## Ca2Nb2O7 (space group Pna21)
r²SCAN results
e33,max: 4.39 C/m2
piezoelectric charge coefficient d33 along the direction of its maximum: 34.1 pC/N
largest g33 over all crystal orientations: 28.3 mV m/N
maximum shear piezoelectric coefficient: 83.0 pC/N
hydrostatic piezoelectric coefficient dh: 4.9 pC/N
maximum electromechanical coupling coefficient k_t²: 8.7 %

## Li₆Mg₃CrSi₂O₁₂ (space group P1)
r2SCAN+U results
e33,max: 1.12 C/m2
piezoelectric charge coefficient d33 along the direction of its maximum: 13.7 pC/N
maximum shear piezoelectric coefficient: 17.0 pC/N
hydrostatic piezoelectric coefficient dh: 2.4 pC/N
maximum effective transverse piezoelectric coefficient e31,f: 0.96 C/m2

## NaBa₄Y₂B₈O₁₈IBr₂ (space group P4₂nm)
r²SCAN results
e33,max: 0.84 C/m2
piezoelectric charge coefficient d33 along the direction of its maximum: 10.2 pC/N
largest g33 over all crystal orientations: 112.5 mV m/N
maximum shear piezoelectric coefficient: 13.8 pC/N
hydrostatic piezoelectric coefficient dh: 2.8 pC/N
maximum electromechanical coupling coefficient k_t²: 7.6 %

## Na6Mg3CrSi2O12 (space group P1)
r2SCAN+U results
e33,max: 0.87 C/m2
piezoelectric charge coefficient d33 along the direction of its maximum: 13.9 pC/N
maximum shear piezoelectric coefficient: 20.7 pC/N
hydrostatic piezoelectric coefficient dh: 2.4 pC/N
maximum effective transverse piezoelectric coefficient e31,f: 0.99 C/m2

## wurtzite BeO
GGA-PBEsol results
e33,max: 0.40 C/m2
piezoelectric charge coefficient d33 along the direction of its maximum: 1.0 pC/N
largest g33 over all crystal orientations: 15.4 mV m/N
maximum shear piezoelectric coefficient: 1.4 pC/N
hydrostatic piezoelectric coefficient dh: 0.1 pC/N
maximum electromechanical coupling coefficient k_t²: 0.5 %

## CsNbO₂F₂ (space group Pc)
GGA-PBEsol results
e33,max: 4.19 C/m2
piezoelectric charge coefficient d33 along the direction of its maximum: 133.2 pC/N
largest g33 over all crystal orientations: 161.4 mV m/N
maximum shear piezoelectric coefficient: 294.2 pC/N
hydrostatic piezoelectric coefficient dh: 21.5 pC/N
maximum electromechanical coupling coefficient k_t²: 48.6 %